Computed values

Compound  Symmetry  Method  Remark  Result
La2SnS5  Pbam  HSE06+SOC  -  intrinsic a-axis conductivity per unit relaxation time (σ_a/τ) at T = 300 K 1.3e-05 ×10¹⁸ per Ω m s; intrinsic a-axis conductivity per unit relaxation time (σ_a/τ) at T = 600 K 0.011 ×10¹⁸ per Ω m s; intrinsic a-axis conductivity per unit relaxation time (σ_a/τ) at T = 900 K 0.13 ×10¹⁸ per Ω m s; σ_b/τ (undoped, 300 K) 1.3e-05 ×10¹⁸ per Ω m s; σ_b/τ (undoped, 600 K) 0.012 ×10¹⁸ per Ω m s; σ_b/τ (undoped, 900 K) 0.15 ×10¹⁸ per Ω m s
ordered Mg0.5Hg0.5Te  P-4m2  HSE06+SOC  -  intrinsic conductivity normalised by the relaxation time τ at 600 K 5.2e-05 ×10¹⁸ per Ω m s; intrinsic conductivity normalised by the relaxation time τ at 900 K 0.0039 ×10¹⁸ per Ω m s
monoclinic arsenic triselenide  -  r2SCAN+SOC  -  intrinsic conductivity normalised by the relaxation time τ at 900 K 0.0013 ×10¹⁸ per Ω m s
Ti2FeNiSb2  R3m  r2SCAN+SOC  The undoped crystal's own electrons and holes change the coefficient by 10 μV/K or more up to 10¹⁹ per cm³ at 900 K, and the second set's often at heavier doping and lower temperature too. Those values hang on the gap, and on giving electrons and holes the same relaxation time. HSE06 gives these bands a gap of 1.50 eV  intrinsic conductivity normalised by the relaxation time τ at 600 K 0.00056 ×10¹⁸ per Ω m s; intrinsic conductivity normalised by the relaxation time τ at 900 K 0.031 ×10¹⁸ per Ω m s
TaCoGe  Pnma  r2SCAN+SOC  The undoped crystal's own electrons and holes change the coefficient by 10 μV/K or more up to 10²¹ per cm³ at 300 K, up to 10²¹ at 600 K and up to 10²¹ at 900 K, and the second set's often at heavier doping and lower temperature too. Those values, of which some even have their sign reversed, hang on the overlap, and on giving electrons and holes the same relaxation time. HSE06 gives these bands no gap  σ_cc/τ at zero doping and T = 300 K 21 ×10¹⁸ per Ω m s; σ_cc/τ at zero doping and T = 600 K 27 ×10¹⁸ per Ω m s; σ_cc/τ at zero doping and T = 900 K 34 ×10¹⁸ per Ω m s
triclinic RhBi2  -  r2SCAN+SOC  The undoped crystal's own electrons and holes change the coefficient by 10 μV/K or more up to 10²¹ per cm³ at 300 K, up to 10²¹ at 600 K and up to 10²¹ at 900 K, and the second set's often at heavier doping and lower temperature too. Those values hang on the overlap, and on giving electrons and holes the same relaxation time. HSE06 gives these bands no gap  undoped electrical conductivity over relaxation time along the best-conducting direction at 300 K 70 ×10¹⁸ per Ω m s; undoped electrical conductivity over relaxation time along the best-conducting direction at 600 K 73 ×10¹⁸ per Ω m s; undoped electrical conductivity over relaxation time along the best-conducting direction at 900 K 76 ×10¹⁸ per Ω m s; second-largest eigenvalue of the σ/τ tensor at zero doping and 300 K 30 ×10¹⁸ per Ω m s; second-largest eigenvalue of the σ/τ tensor at zero doping and 600 K 35 ×10¹⁸ per Ω m s; second-largest eigenvalue of the σ/τ tensor at zero doping and 900 K 42 ×10¹⁸ per Ω m s
Ca3VN3  Cmcm  HSE06+SOC  -  intrinsic a-axis conductivity per unit relaxation time (σ_a/τ) at T = 900 K 2.9e-05 ×10¹⁸ per Ω m s; σ_b/τ (undoped, 900 K) 4.1e-05 ×10¹⁸ per Ω m s; σ_cc/τ at zero doping and T = 900 K 0.00084 ×10¹⁸ per Ω m s
SrCuSbOSe2  P2_1/m  r2SCAN+SOC  The undoped crystal's own electrons and holes change the coefficient by 10 μV/K or more up to 10¹⁸ per cm³ at 900 K, and the second set's often at heavier doping and lower temperature too. Those values hang on the gap, and on giving electrons and holes the same relaxation time. r2SCAN usually makes a gap too narrow. HSE06 gives these bands a gap of 1.78 eV  intrinsic conductivity normalised by the relaxation time τ at 600 K 0.00016 ×10¹⁸ per Ω m s; intrinsic conductivity normalised by the relaxation time τ at 900 K 0.012 ×10¹⁸ per Ω m s
Ag2Se  P212121  r2SCAN+SOC  The undoped crystal's own electrons and holes change the coefficient by 10 μV/K or more up to 10²⁰ per cm³ at 300 K, up to 10²⁰ at 600 K and up to 10²¹ at 900 K, and the second set's often at heavier doping and lower temperature too. Those values, of which some even have their sign reversed, hang on the overlap, and on giving electrons and holes the same relaxation time. r2SCAN can close a real gap. HSE06 gives these bands no gap  σ_cc/τ at zero doping and T = 300 K 3.5 ×10¹⁸ per Ω m s; σ_cc/τ at zero doping and T = 600 K 5.9 ×10¹⁸ per Ω m s; σ_cc/τ at zero doping and T = 900 K 8.7 ×10¹⁸ per Ω m s
La2N2Se  C2/c  r2SCAN+SOC  The undoped crystal's own electrons and holes change the coefficient by 10 μV/K or more up to 10¹⁹ per cm³ at 900 K, and the second set's often at heavier doping and lower temperature too. Those values hang on the gap, and on giving electrons and holes the same relaxation time. r2SCAN usually makes a gap too narrow. HSE06 gives these bands a gap of 1.28 eV  intrinsic conductivity normalised by the relaxation time τ at 600 K 0.0023 ×10¹⁸ per Ω m s; intrinsic conductivity normalised by the relaxation time τ at 900 K 0.075 ×10¹⁸ per Ω m s
BiP5  P2_1/m  HSE06+SOC  -  relaxation-time-normalized conductivity at 300 K (undoped, third-highest principal value) 1.6 ×10¹⁸ per Ω m s; relaxation-time-normalized conductivity at 600 K (undoped, third-highest principal value) 2.6 ×10¹⁸ per Ω m s; relaxation-time-normalized conductivity at 900 K (undoped, third-highest principal value) 3.9 ×10¹⁸ per Ω m s
Ba2Bi2O2S3  C2/m  r2SCAN+SOC  -  intrinsic conductivity normalised by the relaxation time τ at 900 K 0.0011 ×10¹⁸ per Ω m s